Calculated properties

## C2 Ge2 Si3 Sn1 (Pmm2), +2.4% (001) biaxial strain, out-of-plane dimension fixed
PBEsol results
remark: doubtful
ΔE vs. the undeformed cell: 12.99 meV per atom

## O9 Pb3 Sn2 Zr1 (Cm), using the Pb3ZrTi2O9 cell parameters
PBEsol results
average distance from each atom to its closest neighbor: 2.089 angstrom
mean first-shell distance at the Sn site: 2.009 angstrom